Calculated properties

Compound	Symmetry	Case	Functional	Remark	Result	experiment
hexagonal Al₅C₃N	P6₃/mmc	neutral N monovacancy, nitrogen-rich environment	r2SCAN	-	E_form 5.01 eV	-
brookite TiO₂	-	-	G₀W₀@r²SCAN	-	computed difference between the direct and fundamental G0W0 band gaps without excitonic effects 0.00 eV	-
NbCoSn half-Heusler	-	-	r2SCAN	-	rigidity modulus 86 GPa; E 220 GPa	-
orthorhombic La-Cu-Al compound LaCu₄Al	Cmmm	(010) face	r2SCAN	-	surface formation energy 1.28 J/m2	-
Co2Ni3Be4Si2	Immm	(101) surface	r2SCAN	-	electron work function 4.43 eV	-
monoclinic copper manganese sulfide (CuMnS₂)	C2/m	(201̄) face	r2SCAN	-	electron work function 5.06 eV	-
MoSi2-type Au2Al	I4/mmm	-	PBEsol	-	net spin moment 0.00 μB per atom	-
triclinic In₈Ge₆O₂₁(BO₃)(PO₄)	P1	-	r2SCAN	-	ρ_calc 5.52 g/cm3; E_compound − E_competing phases 56 meV atom⁻¹; atomisation energy per atom 4.85 eV atom⁻¹	-
D03 Fe₃Co	Fm3̄m	-	r2SCAN	-	net spin moment 2.43 μB per atom	Fe3Co (phase not stated): saturation moment per atom 2.5 μB (approximate peak value of Fe-Co alloys near this composition)
trigonal aluminum vanadium oxide (AlVO₄)	P3₁21	interstitial He	r2SCAN	-	single-atom helium binding energy in the host -0.25 eV; effective volume of one added helium atom 19.8 Å3; total magnetic moment of the cell with one extra He atom relative to the pristine cell 0.00 μB	-
tetragonal erbium tungsten nitride (Er₄WN₄)	P4/nmm	(110) face	r2SCAN	-	electron work function 2.74 eV	-
orthorhombic lithium scandium magnesium germanide (Li₂ScMg₁₅Ge₉)	F222	(331) face	r2SCAN	on the ScMg8 side of (331), with the saddle 0.37 eV below the gas	DFT-r2SCAN reaction barrier for NH₃ dissociation starting from the free molecule and clean surface 0.00 eV	-
tetragonal Ba₄La₂Cu₄Ta₂O₁₇	P4/mmm	neutral O monovacancy, oxygen-rich environment	r2SCAN	-	E_form 0.15 eV	-
rock salt ErAs	-	-	r2SCAN	-	formation energy per atom -1.80 eV atom⁻¹	formation enthalpy -75.6 kcal/mol, or -1.64 eV/atom (NaCl structure)
hexagonal Sc₂AsP	P6₃/mmc	-	r2SCAN	-	volume 19.9 A^3/atom	-
monoclinic Li₄ScCr₃Si₄O₁₆	P2	neutral O monovacancy	r²SCAN+U	-	change in net magnetic moment per vacancy 0.00 μB	-